| Formula | Case | Theory | Remark | ¹¹⁵In nuclear quadrupole coupling constant (C_Q) [MHz] |
|---|---|---|---|---|
| amorphous InGaZnO4 (cooled at 270 K/ps) | In atom (bonded to 6 O at 2.13 to 2.35 Å), defect-free, quenched sample 5 | r2SCAN with semicore states | such values missed their lab check, which had only other elements; a learned potential made the glass; the sign means little, as η is near 1 | 111 |